When Ga on Zr's site next to N on O's site in monoclinic ZrO2 (P21/c) (charge +3, spin 1/2, on the O site with 3 Zr at a mean 2.09 Å, about C1 symmetry, nucleus: Zr with 7 O at 2.03 to 2.43 Å, 3.44 Å from the atom with the most spin) is calculated with DD-PBE0 on HSE06 geometries (remark: the isotropic part lacks core polarization), the ⁹¹Zr dipolar hyperfine term T (A∥ = a_iso + 2T) is -1.15 MHz. We ran DD-PBE0 on HSE06 geometries on the complex formed by a magnesium atom occupying a hafnium lattice site and a tungsten atom occupying a hafnium lattice site in ordered Hf0.5Zr0.5O2 (Pc, #7) (polar orthorhombic phase, Hf and Zr in alternate (001) planes, charge +1, spin 1/2, about C1 symmetry, nucleus: Zr with 7 O at 2.02 to 2.28 Å, 2.28 Å from the atom with the most spin) (remark: the isotropic part lacks core polarization) and found that its ⁹¹Zr dipolar hyperfine term T (A∥ = a_iso + 2T) is -0.28 MHz.